Calculated properties

crystal & case & method & remark & lowest principal value of the elastic dipole (positive if it expands the crystal) (charge +1, Fermi level at the valence band top) [eV] & middle principal value of the elastic dipole (positive if it expands the crystal) (charge +1, Fermi level at the valence band top) [eV] & highest principal value of the elastic dipole (positive if it expands the crystal) (charge +1, Fermi level at the valence band top) [eV] \\
\hline
4H-silicon carbide & silicon–silicon complex (Si$_{C}$–Si$_{C}$), lowest-energy configuration for each charge state & HSE06 & not checked against measurements & 28.4 & 46.8 & 49.3 \\